Simulation summary

Formula	Symmetry	System	Method	Remark	Result
Hf4Zr2CN5	C2/m	P replacing N (PN) (site 2 of 3), 1 out of 15	TM	-	electronic density of states near the Fermi level (within about 0.4 eV) 0.294 states/eV per atom
Ca2Cu3O5	Cmmm	Ba replacing Ca (BaCa), 1 out of 8	r2SCAN meta-GGA	-	electronic density of states near the Fermi level (within about 0.4 eV) 0.253 states/eV per atom
SrMg2Zn2Ge2	R-3m	Au replacing Zn (AuZn), 1 out of 8	vdW-DF-C09	doubtful	electronic density of states near the Fermi level (within about 0.4 eV) 0.242 states/eV per atom
Ba3RuFe2O9	P-3m1	Co replacing Fe (CoFe), 1 out of 4	r2SCAN meta-GGA	-	electronic density of states near the Fermi level (within about 0.4 eV) 0.296 states/eV per atom; DOS spin polarization near EF 27.95 %; total magnetization of the cell 21.69 μ_B; highest spin moment of any atom 3.627 μ_B
ScTiIr	Pnma	-	HSE06 hybrid DFT	-	electronic density of states near the Fermi level (within about 0.4 eV) 0.702 states/eV per atom
CaMgLa2	P4/mmm	Ta replacing Ca (TaCa), 1 out of 8	rMS-RPBEl	-	electronic density of states near the Fermi level (within about 0.4 eV) 1.224 states/eV per atom
Pd5Cu5B2	F-43m	C substituting for B, 1 in 4	HSE06 hybrid DFT	-	electronic density of states near the Fermi level (within about 0.4 eV) 0.219 states/eV per atom
RhNiCu2Al4	C2	-	DFT (PBEsol)	-	electronic density of states near the Fermi level (within about 0.4 eV) 0.317 states/eV per atom
Pd5CuAs	P4/mmm	neutral Cu antisite on the Pd site (CuPd) (12-fold site), 28-site supercell	DFT (PBEsol)	-	electronic density of states near the Fermi level (within about 0.4 eV) 0.566 states/eV per atom
La4P3F	Cmmm	-	r2SCAN meta-GGA	-	electronic density of states near the Fermi level (within about 0.4 eV) 0.404 states/eV per atom
Sc2Pd8Te	P4/mmm	neutral interstitial H atom (H_i), 33-site supercell	HISS	-	electronic density of states near the Fermi level (within about 0.4 eV) 0.190 states/eV per atom
Zr3AlC2 MAX phase	-	Cd replacing Zr (CdZr) (6-fold site), 1 out of 18	HSE12s	-	electronic density of states near the Fermi level (within about 0.4 eV) 0.245 states/eV per atom